First-principles data

GeHfPd (space group P6_3mc), neutral Pd on the Ge site (Pd_Ge), 36-atom cell, from the pure elements | DFT-HSE06 (remark: doubtful: it includes the strain energy of another functional's geometry) | formation energy 1.36 eV